Simulation summary

gas-phase ion-pair formation e⁻ + GeCpMe3 → GeCpMe2⁺ + CH3⁻ + e⁻
functional: PBE0-D3(BJ)//ωB97X-D3(BJ)
remark: not checked against measurements
thermodynamic threshold energy at 0 K: 9.06 eV